Q: What does DFT-LDA give for rhombohedral indium aluminum oxide (InAlO₃) [#146] (+1.5% equibiaxial strain in (0001)) (remark: doubtful)?
A: The hole conductivity effective mass (directional harmonic mean) is 2.748 mₑ.

Q: What does DFT-LDA give for orthorhombic ordered Sn₀.₅Ge₀.₅O [#36]?
A: The volume per atom is 15.3 Å^3/atom.

Task: estimate the GGA-PBEsol result for tetragonal intermetallic ScCd₄ [#87] (uniaxial [001] strain of -1%).
Answer: mean ε_trans 0.338 %

Task: estimate the rSCAN result for monoclinic scandium aluminum oxide (ScAl₃O₆) [#6] (fixed GaAl₃O₆ cell).
Answer: calculated E_gap 4.35 eV

Task: estimate the PET-MAD-S 1.6 (machine-learned potential) result for orthorhombic ordered MgSnS₀.₅Te₁.₅ [#47].
Answer: lowest zone-center optical phonon frequency (negative if imaginary) -158.9 cm^-1

Q: What does r2SCAN meta-GGA give for hexagonal intermetallic MoRu [#187] (under an applied pressure of 5 GPa)?
A: The density of electronic states g(E) within roughly 0.2 eV on either side of the Fermi level is 0.834 states/eV per atom and the average v_F is 5.389 10⁵ m/s.

Q: What does GGA-PBEsol give for monoclinic barium strontium zinc oxide (BaSr₂Zn₃O₆) [#5]?
A: The hole conductivity effective mass (directional harmonic mean) is 2.243 mₑ.

Task: estimate the GGA-PBE result for orthorhombic ordered In₀.₅Ga₀.₅P₀.₅Sb₀.₅ [#25] (-1.2% equibiaxial strain in (100)) (remark: without LO-TO splitting).
Answer: top zone-centre optical mode 295 cm^-1